Computed values

When Al(acac)(CH3)2 on the Ru(10-15) surface (acac: acetylacetonate) is calculated with rev-vdW-DF2 (remark: some starts fell apart, so it may be short-lived), the d(Al_ads–Ru_surf), shortest is 2.63 Å, the d(C_ads–Ru_surf), shortest is 2.17 Å, the d(O_ads–Ru_surf), shortest is 2.14 Å, the longest Al-C bond length in the adsorbate is 2.33 Å, the longest carbon-carbon bond length in the adsorbate is 1.51 Å and the longest C-O bond length in the adsorbate is 1.38 Å.
We ran rev-vdW-DF2 on AlEt3 adsorbed on bare RuAl(110) (coverage 1.00 per nm², intact) and found that its length of the shortest adsorbate-to-surface Al-Ru bond is 2.51 Å.